| Formula | Symmetry | System | Functional | Remark | IP [eV] |
|---|---|---|---|---|---|
| GdKS2 (11-20) surface | No. 166 | 6.1 Å thick film | DFT (r2SCAN) | - | 4.3 |
| TlCdBr3 | Pnma | (001) surface, 22.8 Å film | HISS | - | 7.2 |
| CdHg2S5Zn2 (11-20) surface | No. 160 | 8.0 Å thick film | DFT (PBEsol) | - | 5.9 |
| Pt4S3Se5 | Pm | sheet, 2 layers | HSE12s | doubtful | 5.7 |
| copper(II) tantalate (001) surface | No. 2 | 11.9 Å thick film | hybrid DFT (HSE06) | not the ground state | 6.6 |
| IO6RhSr (11-20) surface | No. 149 | 10.4 Å thick film | r²SCAN+rVV10 | - | 5.8 |
| Cl4K2O2Os (101) surface | No. 139 | 10.8 Å thick film | hybrid DFT (HSE06) | - | 7.2 |
| CdHg2S3 (100) surface | No. 119 | 6.2 Å thick film | DFT (PBEsol) | - | 5.6 |
| CuF6Pb (11-20) surface | No. 148 | 10.8 Å thick film | hybrid DFT (HSE06) | - | 9.6 |
| LiAuH2 | R-3m | (11-20) surface, 14.1 Å film | optB86b-vdW | - | 5.0 |
| Li3YAs2 | - | (10-10) film, about 11 Å thick (on the ordered crystal's own axes), with Ag for the outermost Li | vdW-DF-cx | - | 4.7 |
| HgPb2Sr4 (11-20) surface | No. 166 | 8.5 Å thick film | HSE12 | - | 3.1 |
| As2In5P2Sb (010) surface | No. 8 | 6.5 Å thick film | HISS | - | 5.6 |
| BiAs3S6 | P21/m | sheet, 2 layers | r²SCAN+rVV10+SOC | - | 5.3 |
| Br4HgTi2 (010) surface | No. 12 | 8.6 Å thick film | DFT (PBEsol) | - | 3.7 |
| S7SeZr4 | No. 8 | nanosheet, layer number N = 1 | HSE06+D3 | - | 6.9 |